Computed values

PrGeSi in Imma; PET-OMat-S (machine-learned potential); cell volume per atom 22.4 Å³/atom